Simulation summary

Crystal  Functional  Remark  Formation energy [eV]
monovacancy in HfO₂ (CN = 4 site, Δμ(O) = −3 eV)  VASP (PBEsol, Makov-Payne)  Fermi level 2 eV below the conduction edge  2.55